Calculated properties

| formula | case | theory | remark | result |
|---|---|---|---|---|
| bare Cu(111) slab | inhibitor layer of octylphosphonic acid (bound by OctPO3H2 → PC8H18O3* + ½ H2), 1.48 nm² cell | optB88-vdW//r2SCAN+rVV10 | r2SCAN+rVV10 missed its lab check on layers' densities and losses | incremental reaction energy per molecule from 4 to 4.7 molecules per nm² -1.82 eV; incremental reaction energy per molecule from 4.7 to 5.4 molecules per nm² -1.64 eV; incremental reaction energy per molecule from 5.4 to 6.1 molecules per nm² 1.26 eV |
| bare monoclinic HfO2(001) | ordered monolayer of the thiol C11H24S (R-SH → RS* + H*, R = undecyl, H* on a surface anion) | optB88-vdW on rev-vdW-DF2 geometries | not checked against measurements; a small difference, which magnifies errors; at one density or more, includes a rearrangement of the surface | differential reaction energy per molecule from 2.53 to 3.79 molecules/nm² (negative = favorable) -2.8 eV |